First-principles data

## Y2Ti2O3S3 [P-4m2], at 2.5 GPa
DFT-PBE results
density of states N(E) averaged over approximately E_F ± 0.2 eV: 0.499 states/eV per atom
spin polarization around the Fermi energy: -12.51 %
max. atomic spin moment m_s: 0.251 μ_B

## Hf4PtZn [C2/m, monoclinic]
DFT-PBEsol results
density of states N(E) averaged over approximately E_F ± 0.2 eV: 0.623 states/eV per atom

## HfNbO4 [P-4m2, tetragonal], ε_[100] = +1.5%, uniaxial
DFT-PBEsol results
density of states N(E) averaged over approximately E_F ± 0.2 eV: 0.649 states/eV per atom
E_strained − E_unstrained: 2.006 meV/atom
longitudinal stress in uniaxial tension (+) or compression (−): 4.326 GPa

## RuB2 [Pmmn]
DFT-PBEsol results
density of states N(E) averaged over approximately E_F ± 0.2 eV: 0.217 states/eV per atom

## Ta2Nb2CN3 [P4/mmm, tetragonal], at 8 GPa
LDA (VWN) results
density of states N(E) averaged over approximately E_F ± 0.2 eV: 0.462 states/eV per atom

## B82 Ni2In
DFT (LDA) results
remark: doubtful: the average over energy may be far from the value at the Fermi level itself, and can even change the other way
density of states N(E) averaged over approximately E_F ± 0.2 eV: 0.608 states/eV per atom

## SnSi2CGe2 [I-4m2, tetragonal]
DFT-PBEsol results
remark: doubtful
density of states N(E) averaged over approximately E_F ± 0.2 eV: 0.324 states/eV per atom

## HfTiN2 [Pmmn], -1.5% biaxial strain in the (001) plane
DFT-PBE results
density of states N(E) averaged over approximately E_F ± 0.2 eV: 0.345 states/eV per atom